Simulation summary

gaseous CH3I | PBE0-D3(BJ) | C-H bond distance, center to ligand: 1.085 Å | C-I bond distance, center to ligand: 2.129 Å | IAO atomic charge at the C centre: -0.66 e | q(C) of the central atom from Bader analysis: -0.17 e
gaseous CHClI⁺, singlet, cation of: chloroiodomethyl radical | ωB97X-D3(BJ) | d(C–H): 1.090 Å | d(C–Cl): 1.623 Å | d(C–I): 1.968 Å | Cl-C-H bond angle: 117 deg | Cl-C-I bond angle: 125 deg | H-C-I bond angle: 119 deg